Within PET-MAD-S 1.6 (machine-learned potential), Pt3Sb2 in Ibam is found to have an E_f of -0.36 eV atom⁻¹. LaRhGe2 in Cmcm was studied in r2SCAN+D3(BJ)-ATM, where its E_f equals -0.95 eV atom⁻¹. Within SG4, Ag2AsSe3 in Imm2 (remark: doubtful: it includes the strain energy of another functional's geometry) is found to have an E_f of -0.01 eV atom⁻¹. Within AM05, Y3GeTe2 in C2/m (remark: doubtful: it includes the strain energy of another functional's geometry) is found to have an E_f of -1.35 eV atom⁻¹. Within BEEF-vdW, SrPd4Bi2 in P42/mnm (remark: doubtful: it includes the strain energy of another functional's geometry) is found to have an E_f of -0.41 eV atom⁻¹. Within SOGGA, MgS in P42/mnm is found to have an E_f of -1.31 eV atom⁻¹. Measurements on MgS (Fm-3m) find a formation enthalpy of -84.39 kcal/mol (298 K). Within PET-OMat-S (machine-learned potential), ordered Co2VSi0.5Ge1.5 in Amm2 is found to have an E_f of -0.08 eV atom⁻¹. Ca3Zn9In2Ga in Fmm2 was studied in SevenNet-0 (machine-learned potential), where its E_f equals -0.28 eV atom⁻¹. TiNb5Ta2C6 in Amm2 was studied in r²SCAN, where its E_f equals -0.70 eV atom⁻¹. Cu2CdIn2Se5 in Cm was studied in N12 (remark: doubtful: it includes the strain energy of another functional's geometry), where its E_f equals -0.40 eV atom⁻¹. Within optB88-vdW, SrPt4Ga2 in P42/mnm (remark: doubtful: it includes the strain energy of another functional's geometry) is found to have an E_f of -0.75 eV atom⁻¹. Within HSE06, Ba4Sr8MgIn3 in I4mm (remark: doubtful: it includes the strain energy of another functional's geometry) is found to have an E_f of -0.20 eV atom⁻¹. Within vdW-DF3-opt2, Sc8Bi3SbS4 in Fmm2 is found to have an E_f of -1.37 eV atom⁻¹. K2PbGe2Se4 in C2/m was studied in HSE06, where its E_f equals -0.69 eV atom⁻¹. ThCuPO in P4/nmm was studied in HSE06 (remark: doubtful: it includes the strain energy of another functional's geometry), where its E_f equals -2.13 eV atom⁻¹. ZrSc3Ir6In4 in Pm was studied in HSE06 (remark: doubtful: it includes the strain energy of another functional's geometry), where its E_f equals -0.76 eV atom⁻¹.